DFT results

LDA run on RhSrF₆ (space group R3̄m), neutral fluorine interstitial (Fᵢ), 24-atom cell, from the pure elements (remark: doubtful: it includes the strain energy of another functional's geometry) finished: E_f = 0.13 eV
HSE run on AlGa₂P₃ (space group Cc), neutral aluminum-on-gallium antisite defect (Al_{Ga}) (site 1 of 2), 48-atom cell, from the pure elements (remark: doubtful: it includes the strain energy of another functional's geometry) finished: E_f = -0.43 eV
SevenNet-l3i5+D3(BJ) (machine-learned potential) run on Zn₃CdMgO₅ (space group Cm), neutral oxygen vacancy (V_{O}) (site 5 of 5), 30-atom cell, from the pure elements finished: E_f = 3.42 eV
r²SCAN run on Ba2Rh (space group P42/mnm), neutral O interstitial, 24-atom cell, Ba-rich finished: E_f = -4.75 eV
r²SCAN run on SnZrS₂Se₂ (space group Cm), neutral sulfur interstitial (Sᵢ), 24-atom cell, from the pure elements finished: E_f = 0.44 eV
rSCAN run on barium hafnium sulfide (space group Cmcm), neutral barium vacancy (V_{Ba}), 30-atom cell, from the pure elements (remark: doubtful: it includes the strain energy of another functional's geometry) finished: E_f = 6.79 eV
r²SCAN run on B₆P₃AsSb₂ (space group Cm), neutral phosphorus-on-boron antisite defect (P_{B}) (next to 4 P), 36-atom cell, from the pure elements finished: E_f = 2.79 eV
MACE-MPA-0 (machine-learned potential) run on InCd₆CuO₈ (space group P4̄2m), neutral interstitial lithium (Liᵢ), 32-atom cell, from the pure elements (remark: doubtful) finished: E_f = -1.67 eV
MACE-MPA-0 (machine-learned potential) run on Pt₂IrCr (space group P4/mmm), neutral iridium vacancy (V_{Ir}), 32-atom cell, from the pure elements finished: E_f = 1.24 eV
GGA-PBEsol run on VTi₄ZrN₆ (space group P1), neutral nitrogen vacancy (Vac_{N}) (next to 5 Ti and 1 V), 36-atom cell, from the pure elements finished: E_f = 2.61 eV
LDA run on MoVTi₆C₄ (space group R3m), neutral interstitial oxygen (Oᵢ), 24-atom cell, from the pure elements (remark: doubtful: it includes the strain energy of another functional's geometry) finished: E_f = -6.72 eV
r²SCAN run on Ga₄Pd₂PtBa (space group R3̄m), neutral palladium-on-gallium antisite defect (Pd_{Ga}) (4-fold site), 32-atom cell, from the pure elements (remark: doubtful) finished: E_f = 0.45 eV
r²SCAN run on In₂ZnPdPt₂Hf₃ (space group Cm), neutral zinc interstitial (Znᵢ), 27-atom cell, from the pure elements finished: E_f = 2.43 eV
r²SCAN run on MnLiSb (space group P4/nmm), neutral manganese-on-antimony antisite defect (Mn_{Sb}), 24-atom cell, from the pure elements finished: E_f = 4.38 eV
HSE run on ScSe (space group P63/mmc), neutral Sc vacancy, 32-atom cell, Sc-rich (remark: doubtful: it includes the strain energy of another functional's geometry) finished: E_f = 0.58 eV
HSE run on Ta₂Te₃, neutral tellurium vacancy (V_{Te}) (site 3 of 3) in a sheet, 30-atom cell, Ta-rich (remark: doubtful: it includes the strain energy of another functional's geometry) finished: E_f = 2.30 eV
optB88-vdW run on cubic cesium cadmium chloride (space group Pm3̄m), neutral cesium vacancy (V_{Cs}), 40-atom cell, from the pure elements finished: E_f = 6.81 eV
GGA-PBEsol run on Pd₅Pt (space group C2/m), neutral interstitial hydrogen (Hᵢ), 36-atom cell, Pt-rich finished: E_f = -0.15 eV
LDA run on HgCd₄S₄Se (space group Cm), neutral sulfur vacancy (V_{S}) (site 1 of 4), 30-atom cell, from the pure elements finished: E_f = 2.75 eV
TM run on InLa₄Cl₅ (space group C2/m), neutral chlorine vacancy (V_{Cl}) (site 2 of 3), 30-atom cell, from the pure elements (remark: doubtful: it includes the strain energy of another functional's geometry) finished: E_f = 4.48 eV
r²SCAN+rVV10+SOC run on Pt₃SrBa₃ (space group R3̄), neutral strontium interstitial (Srᵢ), 28-atom cell, from the pure elements (remark: doubtful: it includes the strain energy of another functional's geometry) finished: E_f = -1.16 eV
PET-MAD-S 1.6 (machine-learned potential) run on PdPt₁₄Ru (space group P4/mmm), neutral platinum vacancy (V_{Pt}) (site 5 of 5), 32-atom cell, from the pure elements finished: E_f = 0.92 eV
PET-OMAD-S (machine-learned potential) run on HfSiS (space group P4/nmm), neutral S vacancy, 24-atom cell, from the pure elements finished: E_f = 3.57 eV
MACE-MPA-0 (machine-learned potential) run on Sr3Rh2Cu (space group R-3c), neutral Rh vacancy, 24-atom cell, from the pure elements finished: E_f = 0.57 eV
r²SCAN run on NbLaSi₃ (space group P6₃/mmc), neutral niobium interstitial (Nbᵢ), 30-atom cell, from the pure elements finished: E_f = 4.19 eV
GGA-PBEsol run on CoTi₃ (space group Cmcm), neutral interstitial oxygen (Oᵢ), 24-atom cell, Co-rich finished: E_f = -3.59 eV
SevenNet-0 (machine-learned potential) run on Ni₃PdPt₂Fe₂ (space group P4mm), neutral iron vacancy (V_{Fe}) (next to 4 Ni, 4 Pd and 4 Pt), 32-atom cell, from the pure elements finished: E_f = 1.19 eV
r²SCAN+rVV10 run on Al₃Zn₉Mo₂ (space group P3̄m1), neutral molybdenum vacancy (V_{Mo}), 42-atom cell, from the pure elements finished: E_f = 3.00 eV
optB88-vdW run on AgPt₂Y₅ (space group I4/mcm), neutral platinum vacancy (V_{Pt}), 32-atom cell, from the pure elements (remark: doubtful: it includes the strain energy of another functional's geometry) finished: E_f = 3.61 eV
SevenNet-l3i5 (machine-learned potential) run on Na2TlPS4 (space group I-42m), neutral Na vacancy, 32-atom cell, from the pure elements finished: E_f = 2.15 eV
GGA-PBEsol run on HfBiCuS₄ (space group Imma), neutral sulfur interstitial (Sᵢ), 28-atom cell, from the pure elements finished: E_f = 1.20 eV
r²SCAN run on SrSbO2Cl (space group Cmcm), neutral Sb-on-Sr antisite, 30-atom cell, from the pure elements finished: E_f = 6.77 eV